Calculated properties

F/Mo(100) at a coverage of 10.1 atoms/nm², recoil ejection of Mo from the surface, kick along the outward normal to Mo, 9 Mo-Mo and 2 Mo-F bonds to the surface, 1.43 Å below the highest atom, 0.79 nm² cell at 0 K, one trajectory at 9.609 eV recoil by r2SCAN molecular dynamics -> height of the Mo atom above its initial position at 119.91 fs 3.53 angstrom, height of the Mo atom above its initial position at 149.33 fs 4.03 angstrom, height of the Mo atom above its initial position at 188.56 fs 4.53 angstrom